Simulation summary

## perovskite LaErO3, stress-free, space group Pnma, pseudocubic axes a ≤ b ≤ c
r²SCAN+rVV10 results
remark: this method missed its lab check
a-axis soft-mode frequency: 126 1/cm
b-axis soft-mode frequency: 126 1/cm
soft-mode wavenumber along c: 77 1/cm
proportion of the ionic dielectric response along a arising from the soft phonon: 0.22
fraction of the b-axis ionic permittivity due to the soft mode: 0.22
fractional soft-mode contribution to ε_ion along c: 0.60

## clean cubic TaN(100) in a distorted geometry, C atom (in C5H7O; bonded to H and 2 C) of reacted acetylacetone (enol) (split into C5H7O (on Ta) and OH (on Ta)), at a coverage of 0.65/nm²
r²SCAN ΔSCF on r²SCAN+rVV10 geometries results
remark: its lab check passed, but had no case like this; the thin slab distorts; the surface is metastable, as it has a lower form; the slab is probably too thin, so it may be 0.4 eV off; other products may be lower
C 1s core-level binding energy relative to EF (calibrated against one experimental peak): 283.92 eV